Calculated properties

Formula	Symmetry	System	Functional	Remark	Result
zinc telluride	F-43m, No. 216	90° Shockley partial dislocation, slip vector 1/6⟨112⟩ on (111), dislocation line ∥ ⟨110⟩, minimum-energy core of those found, 20 Å between the two cores of the dipole	r2SCAN	not checked against measurements	prelogarithmic energy factor 0.110 eV/Å; mean dislocation formation volume per unit length for the Te and Zn cores 0.4 Å³/Å
InN	P63mc	Frank–Shockley partial, Burgers vector 1/6⟨2-203⟩, line along ⟨11-20⟩, fault plane (0001), lowest core structure found, dipole array with cores 15 Å apart	r2SCAN	not checked against measurements	prelogarithmic energy factor 0.524 eV/Å; mean dislocation formation volume per unit length for the In and N cores 0.6 Å³/Å